Relaxed structures from a DFT study of these cases:
- an O vacancy with added S near the interface of amorphous HfO2 on amorphous In2O3
- an O vacancy near the interface of amorphous HfO2 on amorphous In2O3

They can include metastable forms and reference structures, such as a clean host or a free molecule. Learned potentials proposed many of the starting structures, and made any amorphous part.

A periodic cell (Hf40In52O157S), relaxed in r2SCAN:
250
Lattice="11 0 0 0 11 0 0 0 26.2338" pbc="T T T"
O 10.897 9.513 0.021
O 9.528 7.17 0.244
Hf 7.72 8.211 0.199
O 5.877 9.511 0.213
Hf 5.54 5.541 0.321
O 0.017 4.618 0.405
In 9.853 0.263 0.604
O 1.09 0.839 0.571
In 1.813 5.763 0.607
O 3.891 6.546 0.589
O 7.746 0.908 0.732
O 2.735 3.721 0.991
O 2.845 9.672 1.129
In 5.746 0.376 1.365
In 0.782 2.943 1.414
In 4.422 8.362 1.544
O 3.789 1.294 1.575
O 6.521 7.296 1.709
O 8.685 9.366 1.662
O 9.929 2.012 1.859
In 10.701 8.347 1.926
In 7.945 2.877 2.028
O 5.577 4.655 2.088
O 1.481 7.27 2.141
In 2.15 0.148 2.452
O 6.101 2.048 2.624
In 4.188 3.101 2.672
O 1.013 4.754 2.89
O 8.243 4.718 3.049
O 5.626 10.097 3.111
O 0.218 10.181 3.085
O 1.387 1.945 3.282
In 7.486 9.086 3.312
In 6.482 5.941 3.475
O 4.286 7.475 3.486
In 10.153 5.329 3.623
O 9.931 7.441 3.73
In 2.374 6.437 3.82
In 10.301 1.393 3.873
O 8.262 1.949 4.042
O 3.497 4.52 4.169
In 6.33 0.906 4.501
O 2.707 10.491 4.461
O 4.303 1.999 4.58
In 1.577 3.595 4.648
O 7.112 7.56 4.588
O 10.433 3.389 4.731
O 7.895 10.393 4.868
In 4.28 8.996 4.971
In 0.833 9.568 5.063
O 6.409 4.954 5.397
O 2.276 8.013 5.354
In 8.283 3.529 5.464
O 1.249 5.563 5.563
O 10.712 0.426 5.651
O 9.226 5.427 5.684
In 8.929 7.451 5.701
In 4.802 3.655 5.79
In 3.192 0.843 6.048
O 5.123 10.726 6.045
O 6.675 2.327 6.162
O 1.815 2.542 6.441
O 10.357 8.832 6.442
In 8.993 10.511 6.585
O 4.675 7.898 6.78
In 10.757 4.826 7.011
In 2.614 6.661 7.028
O 4.159 5.122 7.211
In 6.018 6.217 7.159
O 9.622 2.954 7.34
O 7.592 7.736 7.303
O 4.208 2.248 7.416
In 0.321 1.479 7.491
O 1.862 10.815 7.459
In 5.951 1.154 7.718
O 7.428 10.649 7.999
O 1.568 4.965 8.133
In 5.889 9.107 8.13
O 10.111 6.402 8.255
O 10.119 10.974 8.353
In 2.901 3.476 8.452
O 7.284 4.887 8.49
In 0.279 9.104 8.543
O 1.687 7.617 8.606
O 4.628 10.754 8.875
In 8.693 3.238 9.242
In 8.284 6.87 9.167
O 5.976 7.28 9.228
O 1.482 2.032 9.326
In 2.603 0.189 9.465
O 6.567 2.082 9.52
In 0.644 5.974 9.713
O 9.511 8.721 9.721
O 10.452 4.175 9.796
In 8.632 10.632 9.952
O 4.02 3.969 10.118
In 6.039 4.203 10.056
O 6.61 9.694 10.426
O 1.284 9.886 10.355
O 9.348 1.578 10.613
In 5.541 0.512 10.708
In 0.295 2.807 11.051
O 7.847 3.884 11.119
O 8.439 6.668 11.217
In 5.53 7.962 11.185
O 3.578 0.832 11.256
O 3.482 7.324 11.257
O 1.58 4.636 11.428
O 0.51 7.095 11.455
In 3.522 5.233 11.782
In 9.702 8.17 11.834
In 1.961 8.612 11.849
S 5.895 5.716 12.065
O 8.845 10.131 12.129
In 8.102 2.242 12.29
O 6.558 0.882 12.43
O 0.986 1.792 12.764
In 3.111 2.023 12.876
O 10.064 3.922 12.874
In 8.273 5.297 12.917
In 0.398 5.547 12.993
O 5.694 8.756 13.142
O 4.221 3.674 13.171
O 0.219 9.08 13.25
O 3.062 9.088 13.549
In 7.138 10.139 13.456
O 9.671 6.836 13.58
In 10.225 10.837 13.597
O 9.259 1.637 13.936
O 7.151 3.389 13.947
O 1.459 4.153 14.331
O 4.142 6.139 14.351
O 3.66 0.998 14.578
Hf 0.117 2.731 14.585
Hf 5.406 4.418 14.716
O 7.192 5.796 14.745
O 1.031 6.653 14.671
Hf 4.45 8.176 14.782
O 8.883 9.426 14.818
In 2.208 10.472 14.817
O 0.49 0.617 15.112
Hf 10.532 7.954 15.132
O 6.934 0.438 15.177
Hf 7.929 2.348 15.571
O 9.625 3.735 15.604
Hf 2.511 5.576 15.586
O 6.218 8.417 15.708
O 1.149 8.956 15.796
O 3.592 3.892 15.938
O 3.864 9.831 16.087
Hf 4.915 0.712 16.19
O 5.906 2.728 16.177
O 9.406 6.652 16.389
Hf 7.216 6.893 16.426
O 3.328 7.307 16.404
O 9.148 1.033 16.558
O 0.873 2.521 16.572
Hf 8.149 10.26 16.613
O 5.665 5.489 16.665
O 10.151 9.792 17.15
Hf 9.399 4.796 17.297
Hf 0.084 0.799 17.427
O 1.745 5.146 17.4
Hf 2.27 8.635 17.445
O 6.21 10.739 17.45
O 7.996 3.327 17.458
O 3.69 1.276 17.623
Hf 2.552 3.186 17.639
O 7.933 8.48 17.728
O 1.633 10.544 17.875
Hf 6.199 4.114 17.953
O 7.653 5.705 18.22
O 0.664 7.588 18.165
O 4.383 3.539 18.55
O 10.606 4.509 18.796
Hf 9.953 8.684 18.847
O 8.372 10.547 18.843
O 1.5 1.754 18.951
O 10.09 1.609 19.057
Hf 6.531 9.755 19.144
O 3.202 9.119 19.248
Hf 2.941 0.245 19.394
Hf 1.209 5.891 19.391
O 5.854 7.895 19.367
O 2.123 3.964 19.65
O 3.15 6.33 19.598
O 9.06 7.238 19.912
O 4.976 10.842 19.9
Hf 0.244 2.991 20.143
O 6.134 4.546 20.06
Hf 7.153 6.46 20.214
O 10.474 9.964 20.272
Hf 8.924 0.681 20.446
Hf 4.089 3.748 20.523
Hf 4.04 7.72 20.539
O 7.199 1.863 20.615
O 0.509 7.492 20.668
O 3.659 1.786 20.801
O 7.156 10.286 21.085
O 0.291 4.98 21.194
O 1.928 10.812 21.206
O 9.581 2.558 21.345
O 8.43 5.191 21.298
O 5.501 6.712 21.532
Hf 5.627 0.847 21.562
Hf 7.453 3.548 21.839
Hf 9.895 6.592 21.849
Hf 0.857 9.162 21.756
O 1.092 2.535 22.002
O 3.199 4.787 21.996
O 7.815 7.651 21.994
O 2.79 8.104 22.061
O 5.374 2.923 22.154
O 9.315 0.184 22.383
O 10.023 8.584 22.654
O 4.256 10.966 22.723
Hf 2.47 1.112 22.831
Hf 8.052 9.611 22.884
Hf 1.316 4.501 23.038
O 6.476 4.825 23.22
O 0.63 6.503 23.247
Hf 10.235 1.845 23.286
Hf 6.537 6.837 23.4
O 6.783 0.368 23.516
O 8.207 2.807 23.505
Hf 4.45 4.444 23.622
O 6.184 8.866 23.647
O 0.805 0.641 23.795
O 3.003 2.864 23.825
O 1.176 9.078 23.832
O 9.168 6.34 23.89
O 10.743 3.718 24.01
O 4.599 6.471 24.012
Hf 2.651 7.35 24.024
O 2.512 5.276 24.518
Hf 5.044 10.338 24.532
Hf 10.49 7.918 24.693
O 8.606 9.076 24.808
O 3.137 0.453 24.867
O 3.555 8.949 24.896
O 9.373 1.167 25.016
Hf 7.447 1.818 25.103
In 9.41 4.833 25.358
O 4.981 3.93 25.518
O 6.898 6.6 25.46
O 5.493 1.177 25.573
O 1.314 7.436 25.628
Hf 1.825 10.082 25.598
In 3.549 2.268 25.874
O 7.865 3.631 26.182

A periodic cell (Hf40In52O157S), relaxed in r2SCAN:
250
Lattice="11 0 0 0 11 0 0 0 26.2338" pbc="T T T"
O 10.883 9.488 0.019
O 9.522 7.14 0.245
Hf 7.713 8.169 0.2
O 5.855 9.472 0.238
Hf 5.584 5.476 0.331
O 0.008 4.587 0.414
O 3.91 6.465 0.547
In 9.842 0.235 0.605
O 1.08 0.811 0.573
In 1.822 5.715 0.556
O 7.734 0.878 0.736
O 2.729 3.681 0.992
O 2.823 9.641 1.127
In 5.735 0.333 1.38
In 0.776 2.913 1.421
In 4.377 8.291 1.468
O 3.781 1.255 1.585
O 6.521 7.221 1.683
O 8.671 9.328 1.668
O 9.922 1.979 1.866
In 10.704 8.303 1.909
In 7.936 2.837 2.034
O 5.575 4.596 2.102
O 1.486 7.217 2.098
In 2.137 0.117 2.451
O 6.096 2.004 2.635
In 4.183 3.046 2.69
O 1.016 4.714 2.905
O 8.252 4.682 3.035
O 0.205 10.15 3.074
O 5.625 10.091 3.17
O 1.384 1.913 3.286
In 7.48 9.068 3.321
O 4.26 7.432 3.42
In 6.494 5.891 3.465
In 10.153 5.293 3.623
O 9.97 7.412 3.735
In 2.356 6.383 3.789
In 10.297 1.356 3.877
O 8.255 1.908 4.051
O 3.497 4.453 4.182
In 6.338 0.866 4.521
O 2.691 10.472 4.472
O 4.329 1.918 4.617
O 7.126 7.513 4.556
O 10.422 3.348 4.729
In 1.564 3.554 4.665
In 4.238 8.956 4.887
O 7.881 10.348 4.908
In 0.804 9.527 5.045
O 2.244 7.975 5.299
O 6.414 4.901 5.39
In 8.293 3.492 5.475
O 1.247 5.526 5.564
O 10.71 0.4 5.662
O 9.228 5.402 5.675
In 8.943 7.429 5.687
In 4.802 3.608 5.802
In 3.19 0.791 6.085
O 5.111 10.596 6.131
O 6.683 2.279 6.181
O 1.825 2.508 6.451
O 10.351 8.818 6.453
In 8.987 10.488 6.619
O 4.628 7.796 6.671
In 10.747 4.836 7.032
In 2.609 6.635 7.001
In 6.025 6.192 7.133
O 4.167 5.078 7.222
O 7.57 7.737 7.238
O 4.203 2.205 7.439
O 9.611 2.966 7.351
In 0.318 1.478 7.503
O 1.864 10.795 7.503
In 5.969 1.167 7.774
In 5.795 9.15 7.889
O 7.411 10.623 8.043
O 1.568 4.966 8.137
O 10.08 6.41 8.26
O 10.109 10.992 8.365
In 2.908 3.478 8.463
O 7.256 4.954 8.505
O 1.677 7.616 8.569
In 0.301 9.134 8.554
O 4.667 10.744 8.944
In 8.253 6.964 9.156
O 5.983 7.493 9.191
O 1.488 2.035 9.329
In 8.696 3.288 9.259
In 2.626 0.201 9.498
O 6.586 2.136 9.528
In 0.637 5.999 9.707
O 9.512 8.756 9.721
O 10.475 4.187 9.793
In 8.626 10.662 9.985
O 4.016 3.974 10.132
In 6.032 4.237 10.072
O 1.294 9.896 10.365
O 9.354 1.621 10.607
O 6.675 9.836 10.741
In 5.546 0.611 10.756
In 0.316 2.815 11.052
O 7.845 3.934 11.126
O 8.456 6.699 11.2
O 3.467 7.367 11.23
In 5.489 8.081 11.158
O 3.574 0.887 11.278
O 1.592 4.655 11.439
O 0.504 7.106 11.453
In 3.531 5.275 11.786
In 9.706 8.195 11.843
In 1.947 8.623 11.873
S 5.892 5.817 11.996
O 8.911 10.185 12.149
In 8.169 2.312 12.311
O 6.55 1.044 12.479
O 0.995 1.813 12.773
In 3.107 2.079 12.905
O 10.05 3.92 12.869
In 8.244 5.348 12.911
In 0.387 5.547 12.99
O 4.26 3.708 13.163
O 5.699 8.753 13.186
O 0.224 9.072 13.268
In 7.106 10.207 13.325
O 9.67 6.835 13.579
O 3.07 9.089 13.557
In 10.215 10.82 13.669
O 9.272 1.645 13.962
O 7.179 3.444 13.978
O 1.466 4.151 14.325
O 4.143 6.142 14.352
O 3.662 1.008 14.578
Hf 0.119 2.734 14.592
Hf 5.415 4.427 14.729
O 7.148 5.856 14.722
O 1.024 6.643 14.677
Hf 4.466 8.179 14.795
O 8.884 9.4 14.816
In 2.217 10.474 14.815
O 0.504 0.623 15.129
Hf 10.529 7.947 15.143
O 6.934 0.42 15.156
Hf 7.926 2.335 15.572
O 9.628 3.734 15.613
Hf 2.512 5.577 15.586
O 6.2 8.421 15.776
O 1.148 8.956 15.792
O 3.59 3.889 15.938
O 3.859 9.834 16.092
Hf 4.919 0.707 16.185
O 5.904 2.716 16.178
O 9.396 6.638 16.393
Hf 7.21 6.888 16.437
O 3.325 7.3 16.414
O 9.14 1.012 16.557
O 0.865 2.522 16.582
Hf 8.135 10.237 16.587
O 5.671 5.47 16.674
O 10.146 9.779 17.14
Hf 9.398 4.786 17.303
Hf 0.076 0.791 17.428
O 1.743 5.139 17.4
Hf 2.259 8.628 17.44
O 7.998 3.312 17.46
O 6.216 10.745 17.45
O 3.685 1.267 17.62
Hf 2.55 3.179 17.637
O 7.938 8.472 17.738
O 1.62 10.536 17.881
Hf 6.202 4.093 17.961
O 7.651 5.69 18.229
O 0.654 7.579 18.161
O 4.381 3.528 18.552
O 10.606 4.498 18.802
Hf 9.938 8.68 18.84
O 8.375 10.534 18.846
O 1.495 1.746 18.954
O 10.082 1.6 19.061
Hf 6.532 9.748 19.137
O 3.197 9.112 19.241
Hf 2.937 0.238 19.387
Hf 1.206 5.881 19.386
O 5.855 7.887 19.362
O 3.147 6.318 19.598
O 2.12 3.954 19.65
O 9.058 7.227 19.917
O 4.972 10.831 19.898
Hf 0.24 2.979 20.143
O 6.133 4.527 20.066
Hf 7.152 6.447 20.211
O 10.468 9.953 20.274
Hf 8.921 0.665 20.45
Hf 4.084 3.736 20.522
Hf 4.037 7.715 20.526
O 7.195 1.848 20.62
O 0.509 7.475 20.667
O 3.656 1.773 20.802
O 7.148 10.271 21.089
O 0.284 4.963 21.196
O 1.922 10.801 21.205
O 8.426 5.177 21.299
O 9.576 2.543 21.352
O 5.494 6.697 21.516
Hf 5.62 0.834 21.559
Hf 0.85 9.149 21.747
Hf 7.448 3.535 21.841
Hf 9.894 6.575 21.844
O 1.086 2.518 22.005
O 3.19 4.766 21.999
O 7.807 7.634 22.001
O 2.79 8.101 22.051
O 5.368 2.908 22.157
O 9.308 0.167 22.391
O 10.018 8.566 22.652
O 4.252 10.951 22.727
Hf 2.461 1.094 22.83
Hf 8.046 9.592 22.886
Hf 1.309 4.481 23.034
O 6.467 4.812 23.217
O 0.643 6.492 23.234
Hf 10.226 1.829 23.29
Hf 6.506 6.826 23.386
O 6.776 0.353 23.527
O 8.196 2.795 23.514
Hf 4.443 4.421 23.62
O 6.172 8.854 23.651
O 0.797 0.628 23.803
O 2.998 2.842 23.827
O 1.171 9.066 23.824
O 9.194 6.314 23.892
O 10.74 3.7 24.015
O 4.573 6.456 23.972
Hf 2.64 7.333 24.005
O 2.499 5.253 24.526
Hf 5.032 10.322 24.532
Hf 10.485 7.895 24.684
O 8.595 9.048 24.81
O 3.128 0.43 24.868
O 3.547 8.923 24.904
O 9.363 1.157 25.025
Hf 7.434 1.795 25.105
In 9.402 4.807 25.363
O 6.892 6.572 25.437
O 4.985 3.891 25.509
O 5.484 1.142 25.589
O 1.308 7.418 25.616
Hf 1.809 10.063 25.591
In 3.545 2.24 25.876
O 7.836 3.624 26.193

A periodic cell (Hf40In52O157S, charge +1, net moment 1 μB), relaxed in r2SCAN:
250
Lattice="11 0 0 0 11 0 0 0 26.2338" pbc="T T T"
O 10.884 9.495 0
Hf 7.713 8.159 0.223
O 5.857 9.472 0.243
O 9.537 7.149 0.266
O 0.025 4.566 0.377
Hf 5.602 5.48 0.354
In 1.837 5.69 0.522
O 3.917 6.454 0.549
O 1.057 0.836 0.584
In 9.849 0.234 0.68
O 7.743 0.863 0.762
O 2.718 3.673 1.004
O 2.809 9.655 1.132
In 5.736 0.329 1.396
In 0.746 2.913 1.43
In 4.358 8.291 1.468
O 3.776 1.257 1.598
O 6.478 7.22 1.672
O 8.66 9.304 1.693
O 9.873 2.008 1.946
In 10.711 8.279 1.88
In 7.904 2.917 2.063
O 5.613 4.584 2.124
O 1.502 7.192 2.056
In 2.105 0.134 2.462
O 6.101 1.993 2.659
In 4.194 3.052 2.673
O 8.291 4.85 2.824
O 0.949 4.707 2.914
O 0.169 10.16 2.972
O 5.591 10.113 3.202
O 1.323 1.919 3.308
O 4.251 7.453 3.437
In 7.464 9.137 3.355
In 6.525 5.923 3.481
In 10.118 5.363 3.621
In 2.35 6.386 3.759
O 10.178 7.522 3.878
In 10.22 1.497 3.976
O 3.487 4.454 4.137
O 8.195 2.145 4.165
O 7.25 7.531 4.533
O 2.58 10.481 4.505
In 6.291 0.927 4.572
O 4.283 1.914 4.641
In 1.588 3.56 4.635
O 10.473 3.413 4.944
In 4.166 8.978 4.897
In 0.642 9.413 4.891
O 7.876 10.503 4.864
O 2.187 7.993 5.255
O 6.345 4.93 5.417
O 9.132 5.422 5.556
O 1.278 5.54 5.555
O 10.643 0.439 5.686
In 8.161 3.561 5.711
In 4.752 3.606 5.798
In 8.953 7.431 5.84
In 3.113 0.772 6.111
O 5.015 10.563 6.187
O 6.574 2.289 6.309
O 1.787 2.556 6.474
O 10.324 8.912 6.491
In 8.911 10.524 6.629
O 4.533 7.778 6.706
In 10.713 4.78 6.849
In 2.527 6.694 6.952
O 3.999 5.073 7.131
O 7.456 7.887 7.237
In 5.886 6.159 7.263
In 0.213 1.569 7.494
O 4.103 2.152 7.498
O 9.516 3.055 7.517
O 1.806 10.915 7.651
O 9.89 6.444 7.947
In 5.712 9.168 7.907
In 5.878 1.221 7.954
O 7.351 10.704 8.051
O 1.39 5.009 8.194
In 2.818 3.551 8.342
O 10.047 0.06 8.396
O 7.33 5.068 8.382
O 1.585 7.688 8.529
In 0.396 9.366 8.523
In 8.144 6.995 9.087
O 4.599 10.722 9.08
O 5.906 7.444 9.185
O 1.363 2.197 9.321
In 8.408 3.563 9.371
In 0.296 6.232 9.476
In 2.622 0.448 9.596
O 9.613 8.688 9.69
O 6.448 2.052 9.79
O 4.097 4.256 9.835
In 8.631 10.718 9.952
O 10.139 4.569 10.102
O 1.279 10.112 10.459
O 9.292 1.814 10.573
O 6.807 9.778 10.616
In 5.504 0.342 10.944
In 3.273 5.788 10.912
O 3.599 7.791 10.926
In 0.203 2.98 10.96
In 5.445 3.399 11.13
O 3.703 1.398 11.238
In 5.852 7.995 11.214
O 7.495 4.025 11.334
O 8.004 6.994 11.262
O 0.627 7.062 11.37
O 1.759 4.502 11.511
In 9.721 8.181 11.77
In 1.976 8.71 11.826
O 9.04 10.229 12.061
S 5.401 5.815 12.295
In 8.252 2.356 12.373
O 6.697 0.968 12.491
O 0.869 1.734 12.634
O 10.054 3.892 12.869
In 8.182 5.421 12.88
In 0.455 5.468 12.897
In 2.925 2.346 13.085
O 4.697 3.346 13.137
In 10.61 0.027 13.172
O 5.804 8.882 13.169
O 0.242 9.045 13.194
O 9.724 6.801 13.411
O 3.109 9.08 13.526
In 7.36 10.202 13.452
O 9.325 1.554 13.973
O 7.31 3.458 14.066
O 1.625 3.91 14.2
O 4.262 6.106 14.331
O 3.63 1.039 14.591
Hf 0.108 2.662 14.629
O 7.148 5.91 14.649
O 0.998 6.471 14.639
Hf 5.522 4.357 14.771
Hf 4.551 8.207 14.755
O 8.864 9.272 14.83
In 2.272 10.449 14.856
O 0.539 0.572 15.024
Hf 10.544 7.951 15.044
O 7.005 0.418 15.204
Hf 2.552 5.519 15.548
Hf 7.995 2.286 15.618
O 9.71 3.707 15.638
O 1.189 8.857 15.731
O 6.235 8.405 15.786
O 3.669 3.855 15.862
O 3.944 9.802 16.044
Hf 4.973 0.699 16.164
O 5.974 2.68 16.21
O 9.436 6.609 16.307
O 3.362 7.253 16.31
Hf 7.28 6.888 16.423
O 9.223 0.989 16.585
O 0.934 2.445 16.559
Hf 8.218 10.203 16.601
O 5.776 5.431 16.666
O 10.22 9.746 17.145
Hf 9.453 4.79 17.307
O 1.808 5.085 17.343
Hf 0.13 0.741 17.443
Hf 2.292 8.555 17.413
O 8.075 3.296 17.478
O 6.263 10.72 17.451
O 3.76 1.245 17.619
Hf 2.61 3.123 17.637
O 8 8.437 17.727
O 1.717 10.491 17.788
Hf 6.281 4.075 17.989
O 0.701 7.524 18.145
O 7.723 5.685 18.228
O 4.429 3.544 18.523
O 10.671 4.473 18.78
O 1.553 1.695 18.933
Hf 9.995 8.651 18.861
O 8.436 10.489 18.851
O 10.145 1.557 19.071
Hf 6.578 9.719 19.133
O 3.225 9.064 19.199
O 5.897 7.858 19.347
Hf 2.992 0.184 19.376
Hf 1.249 5.851 19.392
O 2.166 3.915 19.62
O 3.184 6.298 19.571
O 9.083 7.227 19.931
O 5.003 10.758 19.917
Hf 0.287 2.943 20.144
O 6.182 4.507 20.067
Hf 7.188 6.433 20.232
O 10.534 9.942 20.268
Hf 8.956 0.644 20.461
Hf 4.134 3.707 20.513
Hf 4.074 7.693 20.516
O 7.231 1.829 20.616
O 0.532 7.458 20.64
O 3.72 1.742 20.759
O 7.195 10.255 21.083
O 0.332 4.937 21.174
O 1.977 10.771 21.192
O 8.472 5.15 21.298
O 9.618 2.515 21.354
O 5.52 6.679 21.508
Hf 5.658 0.806 21.564
Hf 0.89 9.126 21.746
Hf 7.486 3.513 21.854
Hf 9.929 6.553 21.854
O 1.136 2.49 21.987
O 3.229 4.733 21.98
O 7.829 7.603 22.014
O 2.819 8.083 22.034
O 5.402 2.885 22.154
O 9.338 0.141 22.397
O 10.042 8.547 22.646
O 4.277 10.952 22.735
Hf 2.492 1.078 22.831
Hf 8.063 9.573 22.895
Hf 1.345 4.458 23.024
O 6.495 4.801 23.211
O 0.683 6.476 23.2
Hf 10.248 1.798 23.313
Hf 6.516 6.819 23.402
O 6.8 0.334 23.529
O 8.227 2.767 23.524
Hf 4.472 4.405 23.622
O 6.174 8.845 23.638
O 0.83 0.605 23.805
O 3.021 2.83 23.821
O 1.193 9.053 23.818
O 9.238 6.296 23.903
O 10.768 3.681 23.989
O 4.586 6.446 23.959
Hf 2.655 7.325 24.001
O 2.523 5.24 24.514
Hf 5.047 10.312 24.546
Hf 10.493 7.893 24.69
O 8.589 9.014 24.809
O 3.146 0.428 24.879
O 3.552 8.918 24.911
O 9.398 1.139 25.058
Hf 7.462 1.769 25.129
In 9.41 4.771 25.348
O 6.913 6.554 25.441
O 4.987 3.897 25.522
O 5.501 1.137 25.599
O 1.309 7.396 25.601
Hf 1.809 10.07 25.586
In 3.554 2.242 25.883
O 7.841 3.599 26.182

A periodic cell (Hf40In52O157S, charge +1, net moment 1 μB), relaxed in r2SCAN:
250
Lattice="11 0 0 0 11 0 0 0 26.2338" pbc="T T T"
O 10.91 9.501 0.028
Hf 5.396 5.49 0.163
Hf 7.749 8.21 0.24
O 9.532 7.189 0.285
O 5.846 9.501 0.252
O 1.109 0.852 0.55
O 10.956 4.584 0.461
In 9.822 0.222 0.606
O 3.8 6.537 0.583
O 7.727 0.882 0.74
In 1.733 5.747 0.731
O 2.728 3.711 0.982
O 2.806 9.7 1.124
In 5.733 0.375 1.382
In 0.784 2.894 1.383
In 4.357 8.352 1.46
O 3.795 1.305 1.588
O 8.687 9.409 1.71
O 9.937 1.958 1.852
O 6.582 7.485 1.86
In 10.69 8.409 1.947
In 7.963 2.832 1.98
O 5.541 4.698 1.975
O 1.442 7.331 2.181
In 2.146 0.175 2.447
O 6.104 2.082 2.619
In 4.199 3.123 2.673
O 8.33 4.73 2.831
O 1.083 4.815 2.889
O 0.222 10.237 3.141
O 5.612 10.19 3.231
O 1.396 1.98 3.287
In 6.626 5.883 3.306
In 7.403 9.033 3.339
O 4.205 7.566 3.424
In 10.172 5.317 3.54
O 9.877 7.427 3.672
In 10.305 1.366 3.866
In 2.362 6.504 3.85
O 8.271 1.956 4.045
O 3.521 4.53 4.212
In 6.369 0.936 4.512
O 2.703 10.598 4.494
O 4.343 2.001 4.621
O 10.44 3.403 4.658
In 1.576 3.627 4.665
O 7.094 7.437 4.653
In 4.232 9.101 4.861
O 7.872 10.337 4.912
In 0.865 9.675 5.136
O 6.507 4.87 5.206
O 2.271 8.084 5.38
In 8.371 3.507 5.508
O 1.312 5.598 5.592
In 9.069 7.507 5.629
O 10.626 0.455 5.7
O 9.276 5.469 5.652
In 4.851 3.713 5.771
In 3.209 0.904 6.114
O 6.704 2.357 6.174
O 5.111 10.726 6.184
O 1.752 2.557 6.493
O 10.438 8.862 6.482
In 6.272 6.493 6.616
O 4.689 7.944 6.62
In 8.926 10.427 6.669
In 2.724 6.727 7.048
In 10.756 4.968 7.072
O 7.718 7.999 7.186
O 4.532 5.277 7.268
O 4.208 2.412 7.425
O 9.605 3.101 7.37
In 0.202 1.507 7.504
O 1.879 10.864 7.512
In 5.972 1.309 7.777
In 5.726 9.331 7.918
O 1.639 5.053 8.102
O 7.386 10.764 8.106
O 7.377 5.198 8.319
O 10.116 6.525 8.36
O 10.086 10.997 8.394
In 2.64 3.333 8.469
O 1.768 7.658 8.632
In 0.314 9.125 8.587
O 4.677 10.97 8.974
In 5.557 4.533 9.127
In 8.229 7.157 9.138
O 6.053 7.724 9.176
In 8.585 3.55 9.291
O 1.322 1.958 9.385
O 6.53 2.538 9.417
In 2.61 0.207 9.559
In 0.731 6.004 9.747
O 9.533 8.841 9.738
O 10.488 4.248 9.779
O 3.802 4.004 10.007
In 8.61 10.802 10.011
O 1.358 9.835 10.42
O 9.185 1.851 10.595
In 5.547 0.952 10.778
O 6.633 10.11 10.873
In 0.219 2.823 11.102
In 5.757 8.057 11.202
O 3.554 1.023 11.282
O 8.044 4.438 11.302
O 3.661 7.274 11.322
O 7.981 7.364 11.319
S 5.954 5.418 11.423
O 1.568 4.671 11.49
O 0.495 7.118 11.479
In 9.775 8.333 11.843
In 3.551 5.187 11.858
In 2.066 8.519 11.875
O 9.015 10.331 12.081
In 8.213 2.662 12.424
O 6.635 1.314 12.46
O 0.923 1.644 12.779
O 10.179 3.74 12.863
In 7.92 5.903 12.923
In 3.005 2.074 12.988
In 0.299 5.507 13.028
O 4.284 3.629 13.174
O 5.861 8.684 13.203
In 7.116 10.358 13.151
O 0.282 9.078 13.318
O 9.643 6.865 13.501
O 3.164 9.013 13.56
In 10.293 10.887 13.607
O 9.233 1.635 14.009
O 7.185 3.537 14.168
O 4.055 6.053 14.219
O 1.504 4.046 14.287
O 3.651 0.946 14.586
Hf 0.113 2.675 14.611
O 6.747 6.069 14.599
O 8.858 9.399 14.666
Hf 5.353 4.335 14.792
O 0.865 6.517 14.787
Hf 4.57 8.078 14.754
In 2.244 10.382 14.802
O 6.896 0.359 15.11
O 0.528 0.561 15.178
Hf 10.498 8.031 15.196
Hf 7.926 2.236 15.622
O 9.656 3.671 15.65
Hf 2.466 5.53 15.572
O 6.25 8.46 15.838
O 1.23 8.86 15.785
O 3.582 3.842 15.941
O 3.886 9.741 16.09
Hf 4.919 0.618 16.199
O 5.897 2.606 16.251
O 9.245 6.551 16.297
O 3.387 7.203 16.373
Hf 7.167 6.84 16.485
Hf 8.079 10.081 16.486
O 9.138 0.843 16.568
O 0.868 2.473 16.618
O 5.705 5.354 16.695
O 10.056 9.394 16.93
Hf 9.396 4.741 17.315
Hf 0.1 0.757 17.411
O 1.766 5.077 17.406
Hf 2.311 8.53 17.443
O 8.037 3.233 17.492
O 6.263 10.73 17.467
O 3.648 1.167 17.617
Hf 2.562 3.119 17.652
O 7.841 8.375 17.784
O 1.533 10.409 17.922
Hf 6.237 3.991 18.004
O 0.679 7.499 18.167
O 7.647 5.619 18.262
O 4.402 3.43 18.553
O 10.62 4.456 18.803
Hf 9.921 8.618 18.83
O 8.479 10.389 18.814
O 10.085 1.551 19.037
O 1.5 1.671 18.957
Hf 6.572 9.675 19.124
O 3.199 9.031 19.262
Hf 2.931 0.15 19.391
Hf 1.225 5.827 19.399
O 5.847 7.834 19.432
O 2.134 3.885 19.646
O 3.17 6.261 19.613
O 9.08 7.166 19.911
O 4.982 10.754 19.883
Hf 0.243 2.921 20.137
O 6.129 4.472 20.089
Hf 7.15 6.396 20.248
O 10.498 9.877 20.271
Hf 8.947 0.587 20.425
Hf 4.088 3.655 20.516
O 7.21 1.778 20.584
Hf 4.048 7.642 20.585
O 0.536 7.399 20.704
O 3.654 1.692 20.804
O 7.187 10.213 21.057
O 0.3 4.9 21.202
O 1.936 10.72 21.218
O 9.586 2.476 21.335
O 8.438 5.119 21.31
Hf 5.632 0.759 21.534
O 5.506 6.632 21.61
Hf 7.466 3.461 21.821
Hf 0.859 9.078 21.767
Hf 9.903 6.519 21.858
O 1.083 2.445 22.002
O 3.204 4.714 21.972
O 7.827 7.581 21.996
O 5.382 2.841 22.14
O 2.801 7.997 22.123
O 9.331 0.104 22.369
O 10.025 8.51 22.669
O 4.268 10.877 22.71
Hf 2.486 1.037 22.813
Hf 8.056 9.542 22.884
Hf 1.316 4.424 23.038
O 6.506 4.734 23.24
Hf 10.244 1.756 23.277
O 0.557 6.4 23.297
O 6.785 0.282 23.492
O 8.223 2.714 23.48
Hf 6.625 6.739 23.46
Hf 4.457 4.365 23.57
O 6.205 8.771 23.685
O 0.826 0.549 23.811
O 2.991 2.801 23.801
O 9.069 6.287 23.918
O 1.179 8.983 23.86
O 10.755 3.626 24.031
Hf 2.663 7.276 24.092
O 4.681 6.347 24.172
O 2.538 5.211 24.467
Hf 5.057 10.276 24.527
Hf 10.482 7.855 24.715
O 3.161 0.407 24.842
O 8.614 9.047 24.821
O 3.556 8.892 24.946
O 9.365 1.079 25.003
Hf 7.441 1.747 25.079
In 9.403 4.735 25.329
O 4.963 3.807 25.465
O 5.496 1.107 25.56
O 6.89 6.572 25.579
O 1.282 7.328 25.647
Hf 1.808 10.086 25.563
In 3.524 2.218 25.864
O 7.873 3.538 26.129
